First-principles data

| Formula | System | Theory | Remark | Bond dissociation energy at 0 K [eV] |
|---|---|---|---|---|
| reaction SiFClI(g) → SiFCl(g) + I(g) | - | PBE0-D3(BJ)//ωB97X-D3(BJ) | not checked against measurements | 1.52 |
| the gas-phase dissociation CH3OO → O2 + CH3 | parent molecule: methylperoxyl radical | B2GP-PLYP-D3(BJ)//ωB97X-D3(BJ) | not checked against measurements | 1.14 |